First-principles data

1. TaNiP(1 0 0) in Pnma, slab thickness = 9.1 Å: DFT (r2SCAN) work function 4.99 eV
2. PVS4 in C2/m, ultrathin sheet, 2-layer: r2SCAN+D3(BJ) density of states within about 0.2 eV of the Fermi energy 0.393 states/eV per atom, spin polarization near the Fermi level 97.08 %, maximum local spin moment 1.803 μ_B
3. AgInS2 in Pna21, (100) surface, 3.5 Å film: hybrid DFT (HSE06) average nearest-neighbor distance ⟨dNN⟩ 2.384 Å, vertical distance between the film's topmost and bottommost nuclei 2.445 Å, minimum interatomic distance 2.381 Å
4. ordered SrS0.2Se0.8(1 0 0) in I4/mmm, slab thickness = 8.7 Å: HISS (remark: doubtful: it includes the strain energy of another functional's geometry) γ_surf 0.79 J m-2
5. V6Mo(11-20) in R-3, slab thickness = 16.7 Å: DFT (r2SCAN) work function 4.16 eV
6. TaVW4 in P4/mmm: MACE-MPA-0 (machine-learned potential) cell volume per atom 16.0 Å3/atom
7. B1 cadmium monosulfide, Lu substituting for Cd, doped with 3.7% lutetium: DFT (r2SCAN) cell length a 5.462 Å, doped-site bond distance d_avg, averaged over the 6 nearest neighbours 2.697 Å, ΔV_atom/V_atom 0.500 %
8. yttrium orthochromite(0 0 1) in Pnma, slab thickness = 5.2 Å: DFT (r2SCAN) (remark: not the ground state) electron affinity (EA) 3.32 eV
9. Sn2GePb in C2/m: DFT (r2SCAN) calculated band gap 0.00 eV
10. Hf2ZnIn, slab cut parallel to the (110) plane, around 8 angstroms thick, outermost indium swapped out for aluminum: HISS+SOC work function 3.96 eV
11. ScFe6Ge4(0001) in R-3m, slab thickness = 19.6 Å: DFT (r2SCAN) (remark: not the ground state) density of states within about 0.2 eV of the Fermi energy 0.483 states/eV per atom, spin polarization near the Fermi level -6.90 %, maximum local spin moment 2.904 μ_B
12. Zr5C4N in C2/m: r2SCAN+SOC density of states within about 0.4 eV of the Fermi energy 0.161 states/eV per atom